[BEEF-vdW] Ca2AuGa3 (Cm) (remark: doubtful: it includes the strain energy of another functional's geometry): energy of formation = -0.58 eV/atom
[TPSS] Ti3PtN (Pm-3m): energy of formation = -1.21 eV/atom
[LDA] Ta3TiRh2 (P4mm): energy of formation = -0.34 eV/atom
[vdW-DF3-opt2] PtCuAgZn (P4mm): energy of formation = -0.15 eV/atom
[HSE06] Ca4ZnHg3As4 (P1): energy of formation = -0.79 eV/atom
[PET-MAD-S 1.6 (machine-learned potential)] Heusler NbRu2Ga: energy of formation = -0.59 eV/atom
[MACE-MPA-0 (machine-learned potential)] VMoN2 (P-3m1): energy of formation = -0.68 eV/atom
[HSE06] Cd4HgSeTe4 (I-4): energy of formation = -0.56 eV/atom
[PBEsol] Cs2TlInI4 (P2/m): energy of formation = -1.16 eV/atom
[GAM] Au4Al (Cmmm): energy of formation = -0.02 eV/atom
[r2SCAN] NbWTi2C4 (R3m): energy of formation = -0.69 eV/atom
[SevenNet-0 (machine-learned potential)] MgTa3B8 (P6/mmm): energy of formation = -0.61 eV/atom